DFT results

Calculations on EtCpH adsorbed on hydroxylated α-Al2O3(0001), with 15.3 bridging OH per nm² (undissociated, 0.73 molecules/nm²) with HSE06-D3//r2SCAN+rVV10 (remark: not checked against measurements) yield an adsorption energy, negative when adsorption is favourable of -0.82 eV.

Calculations on MoF6 adsorbate on monoclinic HfO2(001) bearing 7.6 bridging F per nm² from fluorination (undissociated, 0.95 molecules/nm²) with r2SCAN+rVV10 (remark: not checked against measurements; partly dissociated, with a bond stretched by over 18%; one of several forms of this termination; the surface is metastable, as it has a lower form; at best metastable, as a reacted form is lower in r2SCAN+rVV10) yield an adsorption energy, negative when adsorption is favourable of -1.65 eV.

Calculations on BMe3 adsorbed on Si(100)-(2×1), with one H on each dimer atom (undissociated, 0.85 molecules/nm²) with ωB97M-V//r2SCAN+rVV10 (remark: not checked against measurements) yield an adsorption energy, negative when adsorption is favourable of -0.35 eV.

With ωB97M-V//r2SCAN+rVV10, we obtain for NMe3 adsorbed on amorphous SiO2 with 2.1 OSiMe3 and 2.1 OH per nm² (coverage 0.69 per nm², intact) (remark: not checked against measurements; one small patch, and a learned potential made the glass; the surface is metastable, as it has a lower form) an adsorption energy, negative when adsorption is favourable of -0.48 eV.